Simulation summary

Within BEEF-vdW, K at the Rb position (site 1 of 2) in As3 Mo3 Rb2 (space group P-6m2) (1-in-8 replacement) is found to have an average DOS within approximately ±0.4 eV of the Fermi level of 0.565 states/eV per atom.
Within HSE06, SrGaBi (space group Pnma) is found to have an average DOS within approximately ±0.4 eV of the Fermi level of 0.137 states/eV per atom.
Cu6 Ni1 Ru2 (space group Immm) was studied in PBEsol, where its average DOS within approximately ±0.4 eV of the Fermi level equals 0.986 states/eV per atom and its NiCu8–NiRu8 mixing energy (I4/mmm endmembers as reference) equals 214.2 meV atom⁻¹.
Within vdW-DF2, a neutral Zr antisite on the Zn site in Ag1 Sn1 Zn1 Zr1 (space group Pmmm) (calculated in a cell of 32 atoms) is found to have an average DOS within approximately ±0.4 eV of the Fermi level of 0.425 states/eV per atom.
Sb at the Si position (next to 5 Si, 4 Ta and 1 W) in Si4 Ta1 W1 (space group C2/m) (1-in-24 replacement) was studied in rev-vdW-DF2, where its average DOS within approximately ±0.4 eV of the Fermi level equals 0.242 states/eV per atom.
Al substituting for Mg in Mg3La4 (space group Cmmm) (1 in 12) was studied in r2SCAN, where its average DOS within approximately ±0.4 eV of the Fermi level equals 1.267 states/eV per atom.
Within r2SCAN+SOC, a neutral Sn antisite on the Ir site (5-fold site) in Ca1 Ir2 Sn2 (space group P4/nmm) (calculated in a cell of 30 atoms) is found to have an average DOS within approximately ±0.4 eV of the Fermi level of 0.387 states/eV per atom.
Within PBEsol, a neutral Ti antisite on the Ni site (site 4 of 4) in Ni9 Sb2 Ti1 (space group P4/mmm) (calculated in a cell of 48 atoms) is found to have an average DOS within approximately ±0.4 eV of the Fermi level of 0.695 states/eV per atom.
Within HISS, a neutral Hf vacancy (6-fold site) in Ga2 Hf5 Ir1 (space group Fmmm) (calculated in a cell of 32 atoms) is found to have an average DOS within approximately ±0.4 eV of the Fermi level of 0.634 states/eV per atom.
Within LDA, a neutral Al vacancy in Al1 Ca3 Mg2 (space group Cmmm) (calculated in a cell of 36 atoms) is found to have an average DOS within approximately ±0.4 eV of the Fermi level of 0.750 states/eV per atom.
Within r2SCAN, a neutral Sc vacancy (next to 1 Al, 7 Mg and 6 Sc) in Al1 Mg5 Sc6 (space group Cmmm) (calculated in a cell of 36 atoms) is found to have an average DOS within approximately ±0.4 eV of the Fermi level of 0.921 states/eV per atom.
Within rVV10, Br at the I position (site 2 of 3) in Cl1 I2 Zr1 (space group Amm2) (1-in-16 replacement) is found to have an average DOS within approximately ±0.4 eV of the Fermi level of 0.620 states/eV per atom.
Within LDA, Al at the Si position (site 2 of 2) in Ca1 Si3 (space group I4/mmm) (1-in-48 replacement) is found to have an average DOS within approximately ±0.4 eV of the Fermi level of 0.343 states/eV per atom.
Within PBEsol, Zr2TaGe2 (space group P4/mbm) is found to have an average DOS within approximately ±0.4 eV of the Fermi level of 0.482 states/eV per atom.
Within r2SCAN, In at the Zn position in N2 Sc3 Zn1 (space group P6_3/mmc) (1-in-8 replacement) is found to have an average DOS within approximately ±0.4 eV of the Fermi level of 0.439 states/eV per atom.
Ir at the Ru position in filled skutterudite LaRu4As12 (space group Im-3) (1-in-8 replacement) was studied in HSE06, where its average DOS within approximately ±0.4 eV of the Fermi level equals 0.247 states/eV per atom.
Within r2SCAN, a neutral P antisite on the S site in P3 S1 Zr4 (space group R-3m) (calculated in a cell of 32 atoms) is found to have an average DOS within approximately ±0.4 eV of the Fermi level of 0.426 states/eV per atom.
HfMoCN (space group P31m) was studied in r2SCAN+SOC, where its average DOS within approximately ±0.4 eV of the Fermi level equals 0.412 states/eV per atom.
Within PBEsol, a neutral Y vacancy (14-fold site) in In4 Sc1 Y3 (space group P4/mmm) (calculated in a cell of 32 atoms) is found to have an average DOS within approximately ±0.4 eV of the Fermi level of 0.678 states/eV per atom.
Within r2SCAN, Mn at the Ta position (next to 6 Ir, 5 Si and 4 Ta) in Ir4 Si4 Ta3 Zr1 (space group Pm) (1-in-6 replacement) is found to have an average DOS within approximately ±0.4 eV of the Fermi level of 0.440 states/eV per atom, an electron spin polarization in an energy window around EF of 1.82 %, a total spin magnetic moment of the cell of 3.453 Bohr magnetons and a highest spin magnetic moment among all atomic sites of 3.868 Bohr magnetons.
Si substituting for Bi in rock-salt LuBi (space group Fm-3m) (6.25% Si) was studied in r2SCAN, where its average DOS within approximately ±0.4 eV of the Fermi level equals 0.131 states/eV per atom.
Within GAM, Al substituting for B (6-fold site) in FeB4 (space group Pnnm) (1 in 32) is found to have an average DOS within approximately ±0.4 eV of the Fermi level of 0.364 states/eV per atom.
Within LDA, a neutral Ni antisite on the Cu site in Al4 Cu1 Ni3 (space group Pmmm) (calculated in a cell of 32 atoms) is found to have an average DOS within approximately ±0.4 eV of the Fermi level of 0.358 states/eV per atom.
Within PBEsol, Ga substituting for Ge (site 1 of 8) in TaNb2MoGe8 (space group Pm) (1 in 16) is found to have an average DOS within approximately ±0.4 eV of the Fermi level of 0.524 states/eV per atom.